Calculated properties

1. Ti₂ZrNbAs₂ (Cmcm): PBEsol average volume per atom 16.5 Å³/atom
2. InAl₃Ru₄La₂B₂ (I4mm): PBEsol average volume per atom 16.9 Å³/atom
3. Al₃GaP₃As (P3m1): PET-MAD-S 1.6 (machine-learned potential) average volume per atom 21.1 Å³/atom
4. Al₆NiRu₃ (Amm2): PBEsol average volume per atom 13.3 Å³/atom
5. IrRuBaGe₂ (I-4m2): PBEsol average volume per atom 20.1 Å³/atom
6. Li2BaSiSSe3 (Cm): PBEsol average volume per atom 23.8 Å³/atom
7. CuAgCo₂ (R3m): PBEsol average volume per atom 12.3 Å³/atom
8. HfScP₂ (I4₁/amd): PBEsol average volume per atom 17.6 Å³/atom